DFT results

LAK on r2SCAN geometries run on amorphous InGaZnO4 generated with a cooling rate of 3 K/ps, nearest metal to an H on metal at interstitial H (charge -1) (remark: such values missed their lab check, which had only other elements; a learned potential made the glass; most sites include a lasting rearrangement of the glass; most sites probably have a lower form) finished: average magnitude of C_Q = e²qQ/h for ¹¹⁵In over 7 sites where the species is In = 277 MHz, lowest absolute value of C_Q(¹¹⁵In) across 7 sites occupied by indium = 102 MHz, unsigned quadrupolar coupling C_Q of the ¹¹⁵In nucleus, greatest value among 7 sites where the species is In = 459 MHz, 1σ scatter of absolute ¹¹⁵In C_Q values over 7 sites occupied by In = 130 MHz